Y$_{3}$CuGeS$_{7}$ (space group P6$_{3}$) | r2SCAN | ⟨V$_{Bader}$⟩(Y): 14.6 Å³ | ⟨V$_{Bader}$⟩(Cu): 12.9 Å³ | ⟨V$_{Bader}$⟩(Ge): 11.8 Å³ | ⟨V$_{Bader}$⟩(S): 25.3 Å³